Computed values

Bi substituting for Ge in GeSi11 in C222 (1 in 4) was studied in DFT-r2SCAN, where its cell length a equals 5.483 angstrom, its unit cell dimension b equals 16.47 angstrom, its lattice constant c equals 5.474 angstrom, its mean dopant-site bond length (CN = 4) equals 2.644 angstrom and its change in average atomic volume equals 1.184 %.
H6 K2 Mn1 in #225 was studied in DFT-PBEsol, where its mean atomic volume equals 14.6 Å³/atom.
A Sb-for-S substitution (Sb_{S}) (site 3 of 3) in Pb6 S5 Se1 in #47 (site fraction 1/10) was studied in CAM-B3LYP (remark: doubtful: the result may have an error that comes from the set-up or the analysis), where its theoretical largest Eg near the Fermi energy equals 0.366 eV.
Within r²SCAN+rVV10, the (101) surface plane of Au1 In4 Ni1 in #123 (11.0 Å thick layer) is found to have a work function Φ of 4.17 eV.